Calculated properties

Q: What does r2SCAN give for Ga4Au4Ba3 (Immm, #71)?
A: The reflectivity for light of wavelength 450 nm is 57 %, the reflectivity for light of wavelength 550 nm is 59 %, the reflectivity for light of wavelength 633 nm is 62 % and the reflectivity for light of wavelength 650 nm is 62 %.

Task: estimate the r2SCAN result for Ga4Ni5Ca2 (Fmmm, #69).
Answer: reflectivity for light of wavelength 450 nm 42 %, reflectivity for light of wavelength 550 nm 53 %, reflectivity for light of wavelength 633 nm 59 % and reflectivity for light of wavelength 650 nm 60 %

Task: estimate the r2SCAN result for Fe2Cr (I4/mmm, #139).
Answer: reflectivity for light of wavelength 450 nm 55 %, reflectivity for light of wavelength 550 nm 53 %, reflectivity for light of wavelength 633 nm 52 % and reflectivity for light of wavelength 650 nm 52 %

Task: estimate the r2SCAN result for AlPd12Zr3 (P4/mmm, #123).
Answer: reflectivity for light of wavelength 450 nm 65 %, reflectivity for light of wavelength 550 nm 64 %, reflectivity for light of wavelength 633 nm 61 % and reflectivity for light of wavelength 650 nm 60 %

Task: estimate the r2SCAN result for GaPtTa6 (Pm-3, #200).
Answer: reflectivity for light of wavelength 450 nm 59 %, reflectivity for light of wavelength 550 nm 64 %, reflectivity for light of wavelength 633 nm 63 % and reflectivity for light of wavelength 650 nm 64 %

Task: estimate the r2SCAN result for CaY3Pt4 (I4/mmm).
Answer: reflectivity for light of wavelength 450 nm 38 %, reflectivity for light of wavelength 550 nm 54 %, reflectivity for light of wavelength 633 nm 60 % and reflectivity for light of wavelength 650 nm 60 %

Task: estimate the r2SCAN result for Au5Pd2Li (I4/mmm, #139).
Answer: reflectivity for light of wavelength 450 nm 54 %, reflectivity for light of wavelength 550 nm 62 %, reflectivity for light of wavelength 633 nm 66 % and reflectivity for light of wavelength 650 nm 67 %

Task: estimate the r2SCAN result for HfNiAl2 (Cmcm).
Answer: reflectivity for light of wavelength 450 nm 46 %, reflectivity for light of wavelength 550 nm 54 %, reflectivity for light of wavelength 633 nm 55 % and reflectivity for light of wavelength 650 nm 55 %

Q: What does r2SCAN give for SrSi (Cmcm, #63)?
A: The reflectivity for light of wavelength 450 nm is 41 %, the reflectivity for light of wavelength 550 nm is 36 %, the reflectivity for light of wavelength 633 nm is 34 % and the reflectivity for light of wavelength 650 nm is 34 %.

Q: What does r²SCAN+rVV10 give for IrBaSb2 (R-3m, #166)?
A: The reflectivity for light of wavelength 450 nm is 37 %, the reflectivity for light of wavelength 550 nm is 39 %, the reflectivity for light of wavelength 633 nm is 35 % and the reflectivity for light of wavelength 650 nm is 34 %.

Task: estimate the r2SCAN result for Re7U4Si6 (Im-3m, #229).
Answer: reflectivity for light of wavelength 450 nm 56 %, reflectivity for light of wavelength 550 nm 56 %, reflectivity for light of wavelength 633 nm 57 % and reflectivity for light of wavelength 650 nm 56 %

Task: estimate the r²SCAN+rVV10 result for Bi2Pt (Pnnm, #58).
Answer: reflectivity for light of wavelength 450 nm 64 %, reflectivity for light of wavelength 550 nm 62 %, reflectivity for light of wavelength 633 nm 60 % and reflectivity for light of wavelength 650 nm 60 %

Task: estimate the r2SCAN result for Am (Fm-3m, #225).
Answer: reflectivity for light of wavelength 450 nm 56 %, reflectivity for light of wavelength 550 nm 56 %, reflectivity for light of wavelength 633 nm 55 % and reflectivity for light of wavelength 650 nm 55 %

Q: What does r2SCAN give for Mg2Pd3P2 (C2/m)?
A: The reflectivity for light of wavelength 450 nm is 40 %, the reflectivity for light of wavelength 550 nm is 47 %, the reflectivity for light of wavelength 633 nm is 48 % and the reflectivity for light of wavelength 650 nm is 49 %.

Q: What does r2SCAN give for InZn3Pd4Sr2 (P-4m2, #115)?
A: The reflectivity for light of wavelength 450 nm is 51 %, the reflectivity for light of wavelength 550 nm is 67 %, the reflectivity for light of wavelength 633 nm is 71 % and the reflectivity for light of wavelength 650 nm is 70 %.

Q: What does r2SCAN give for GaFe3Nb2 (P63/mmc, #194)?
A: The reflectivity for light of wavelength 450 nm is 56 %, the reflectivity for light of wavelength 550 nm is 56 %, the reflectivity for light of wavelength 633 nm is 58 % and the reflectivity for light of wavelength 650 nm is 58 %.

Q: What does r2SCAN give for Nd3Ni6Si2 (Im-3m)?
A: The reflectivity for light of wavelength 450 nm is 49 %, the reflectivity for light of wavelength 550 nm is 63 %, the reflectivity for light of wavelength 633 nm is 69 % and the reflectivity for light of wavelength 650 nm is 69 %.

Q: What does r2SCAN give for CuRu2Sc3 (P4/mmm, #123)?
A: The reflectivity for light of wavelength 450 nm is 46 %, the reflectivity for light of wavelength 550 nm is 46 %, the reflectivity for light of wavelength 633 nm is 45 % and the reflectivity for light of wavelength 650 nm is 46 %.

Q: What does r2SCAN give for Ga2Au10Ca (Fmmm, #69)?
A: The reflectivity for light of wavelength 450 nm is 61 %, the reflectivity for light of wavelength 550 nm is 75 %, the reflectivity for light of wavelength 633 nm is 75 % and the reflectivity for light of wavelength 650 nm is 75 %.

Task: estimate the r2SCAN result for Ni4Y3B4N3 (I4/mmm, #139).
Answer: reflectivity for light of wavelength 450 nm 37 %, reflectivity for light of wavelength 550 nm 40 %, reflectivity for light of wavelength 633 nm 39 % and reflectivity for light of wavelength 650 nm 39 %

Q: What does r2SCAN give for Zn5Au12Sr2 (R-3m, #166)?
A: The reflectivity for light of wavelength 450 nm is 63 %, the reflectivity for light of wavelength 550 nm is 77 %, the reflectivity for light of wavelength 633 nm is 80 % and the reflectivity for light of wavelength 650 nm is 81 %.

Q: What does r2SCAN give for Hf4C3As (P63/mmc, #194)?
A: The reflectivity for light of wavelength 450 nm is 39 %, the reflectivity for light of wavelength 550 nm is 38 %, the reflectivity for light of wavelength 633 nm is 43 % and the reflectivity for light of wavelength 650 nm is 45 %.

Q: What does r²SCAN+rVV10 give for AgGeTeSe (P4mm, #99)?
A: The reflectivity for light of wavelength 450 nm is 41 %, the reflectivity for light of wavelength 550 nm is 47 %, the reflectivity for light of wavelength 633 nm is 29 % and the reflectivity for light of wavelength 650 nm is 27 %.

Q: What does r2SCAN give for SnAuSc4N2 (P-6m2, #187)?
A: The reflectivity for light of wavelength 450 nm is 38 %, the reflectivity for light of wavelength 550 nm is 43 %, the reflectivity for light of wavelength 633 nm is 55 % and the reflectivity for light of wavelength 650 nm is 57 %.